With HSE06 hybrid DFT, we obtain for the (010) surface of Na2HOBr (P21/m) (3.7 Å film) a computed band gap of 4.99 eV. Calculations on monoclinic Mo<sub>3</sub>WReS<sub>9</sub>Te (Cm, monoclinic) with HSE06+D3(BJ) yield a density of states N(E) averaged over approximately E<sub>F</sub> ± 0.4 eV of 0.216 states/eV per atom, a spin polarisation in the vicinity of the Fermi level of 17.45 %, a maximum atom-resolved spin moment of 0.558 μB and an enthalpy of mixing ΔH<sub>mix</sub> from the Cm end members Mo<sub>4</sub>ReS<sub>9</sub>Te and W<sub>4</sub>ReS<sub>9</sub>Te of -3.309 meV per atom. With HSE06 hybrid DFT, we obtain for the (010) orthorhombic ordered TaNiGe<sub>0.5</sub>Si<sub>0.5</sub> surface (Pmc2<sub>1</sub>, orthorhombic) (t<sub>film</sub> = 14.1 Å) a computed band gap of 0.00 eV. Calculations on monoclinic BaZn<sub>2</sub>Al<sub>2</sub>Ga<sub>3</sub> (Cm, monoclinic) with WC yield a density of states N(E) averaged over approximately E<sub>F</sub> ± 0.4 eV of 0.284 states/eV per atom.